formula	space group	system	theory	remark	result
MgZnS₂	P3m1, trigonal	-	r²SCAN	-	average volume per atom 21 Å3/atom
Cs2PbH4	I4/mmm	-	revTPSS	-	average volume per atom 24 Å3/atom
HfZrPt₂S₈	C2/m, monoclinic	-	vdW-DF	doubtful	CBM effective mass 0.57 m_0
CTe₂	Pa3̄, cubic	-	HSE06+D3	-	theoretical density 3.725 g/cm³; avg. NN distance rNN 1.896 Å; length of lattice vector a 7.810 Å; average distance from the Te site to the atoms in its nearest-neighbour shell 1.896 Å
Zn₅Se₄Te	I4̄m2, tetragonal	-1% biaxial strain in the (100) plane	HSEsol	-	theoretical bandgap 2.0 eV
AlNbO4	P2/c	-	r²SCAN	-	CBM effective mass 1.45 m_0
CaHfN2	P4/nmm	-	PBEsol	-	harmonic mean of the directional hole effective masses 0.574 m_0; Voigt–Reuss–Hill shear modulus 24.94 GPa; isotropic Young's modulus in the Voigt–Reuss–Hill (VRH) scheme 70.18 GPa; elastic modulus C11 142.8 GPa; elastic modulus C12 139.2 GPa
NbRu₂	Immm, orthorhombic	-	r²SCAN	-	N(E) within ~0.2 eV of EF 1.281 states/eV per atom; average vF 3.546 10⁵ m/s; Voigt–Reuss–Hill shear modulus 80.20 GPa; isotropic Young's modulus in the Voigt–Reuss–Hill (VRH) scheme 217.8 GPa; polycrystalline Poisson's ratio ν (Hill average) 0.358; longitudinal sound velocity vl (polycrystalline) 5.775 km s⁻¹